Simulation summary

Compound, Symmetry, Functional, Magnetization M [μB per atom]
PtTeS, No. 159, r²SCAN+D4, 0.00
LiAuO2, No. 12, r²SCAN+rVV10, 0.00
Be3HCO3(OH), No. 6, DFT (r2SCAN), 0.00
calcium zinc oxysulfide, No. 186, DFT (r2SCAN), 0.00
Hf2Ga, No. 140, r²SCAN+rVV10, 0.00
β1-NiZn, P4/mmm, DFT (r2SCAN), 0.00
Zr2As, No. 139, DFT (r2SCAN), 0.00
sodium metaborate, No. 122, DFT (r2SCAN), 0.00
Li2BaSiTe4, No. 121, DFT (r2SCAN), 0.00
La5Sn3, No. 140, DFT-PBE, 0.00
Sr2ScAlO5, No. 46, r²SCAN+rVV10, 0.00
CuSe2Cl, No. 14, r²SCAN+rVV10, 0.00
PdCuZn2, Fm-3m, DFT (r2SCAN), 0.00
NaAlTi2O6, R-3, DFT (r2SCAN), 0.00
ordered Sr0.5Ca0.5O, No. 166, r²SCAN+rVV10, 0.00
WO(PO4), No. 85, DFT (r2SCAN), 0.00